First-principles data

Task: estimate the r2SCAN meta-GGA result for CaSn₉Y₂ (P4/mmm).
Answer: volume 26 Å³ per atom

Task: estimate the r2SCAN meta-GGA result for HfRh₂Sn (I4/mmm).
Answer: volume 17 Å³ per atom

Task: estimate the r2SCAN meta-GGA result for MnPd₁₂Zn₃ (P4/mmm).
Answer: volume 15 Å³ per atom

Q: What does r2SCAN meta-GGA give for Cs₆F₈Pb (R3̄)?
A: The volume is 25 Å³ per atom.